First-principles data

r2SCAN gives Co2NbTiSi2 (Cm) a density of 5.949 g/cm3, an average nearest-neighbor distance of 2.387 Å, a mean nearest-neighbour (NN) distance of niobium for a coordination number of 10 of 2.714 Å and a mean nearest-neighbour (NN) distance of titanium for a coordination number of 10 of 2.690 Å.
HSE06 predicts that TiCu3 (Pm-3m) has a net spin moment of 0.62 μB/atom.
HSE06+D3(BJ) predicts that a neutral Te-on-Ga antisite (Te_{Ga}) (site 4 of 4) in ordered GaTe0.25S0.75 (P3m1) (periodic cell with 32 atoms) (remark: doubtful) has a theoretical widest band gap in the vicinity of the Fermi level of 0.207 eV.
HSE06 predicts that the (10-10) surface of Sc3AgAl3Ge2 (P-62m) (17.5 Å film) has a DOS near E_F (about ±0.2 eV) of 0.376 states/eV per atom.
r2SCAN predicts that a (010)-oriented IrMg2Ca surface (Cmcm) (10.2 Å thick layer) has a workfunction of 2.55 eV.
LDA predicts that O substituting for S (next to 6 Sr) in Sr4PbS5 (I4/mmm) (1 in 25) (remark: doubtful: it includes the strain energy of another functional's geometry) has a ΔE_sub of -0.59 eV.
r2SCAN+D3(BJ) predicts that a (100)-oriented Cu2BaP2 surface (P4/nmm) (8.5 Å thick layer) has a workfunction of 3.88 eV.
PBEsol predicts that N incorporated on the S sublattice (N_{S}) (next to 1 Ca and 5 Sr) in ordered Sr0.75Ca0.25S (Cmmm) (substitution level 1/16) has a net spin magnetization integrated over the cell of 1 μB.
r2SCAN predicts that a neutral interstitial C atom (C_{i}) in Nb3Ti4N7 (C2/m) (periodic cell with 42 atoms) has a greatest distance moved by any host atom of 1.111 Å.
LDA predicts that a neutral vacancy on the In sublattice (V_{In}) (site 4 of 5) in ordered InP0.2As0.2Sb0.6 (Imm2) (periodic cell with 30 atoms) has a theoretical energy gap between occupied and unoccupied states of 0.000 eV.
rev-vdW-DF2 predicts that IrRhGa8Al2 (I422) (remark: doubtful: it includes the strain energy of another functional's geometry) has a formation energy per atom of -0.31 eV/atom.
PBEsol predicts that SnIn3Cu8 (Cm) has a DOS near E_F (about ±0.4 eV) of 0.231 states/eV per atom.
HSE06 predicts that Cu3VZr2 (R-3m) has a c13 of 69.04 GPa, a c33 of 179.3 GPa, a c44 of 42.86 GPa, a maximum phonon frequency at Γ (simulation cell) of 279.1 cm^-1, a maximum site-projected spin moment of 2.555 μB and a ν_VRH of 0.365.
r2SCAN gives a (100)-oriented ordered Mg0.4Cd0.2Zn0.4Te surface (I-4m2) (8.9 Å thick layer) a CBM depth below vacuum of 3.37 eV.
r2SCAN gives a neutral Zn-on-Te antisite (Zn_{Te}) (site 2 of 6) in ordered Cd0.375Zn0.625Te (Pmm2) (periodic cell with 32 atoms) a theoretical energy gap between occupied and unoccupied states of 0.000 eV.
HISS gives Te substituting for S (site 2 of 2) in Ge3S2Se (P21/m) (1 in 8) a theoretical widest band gap in the vicinity of the Fermi level of 0.827 eV and a theoretical energy gap between occupied and unoccupied states of 0.827 eV.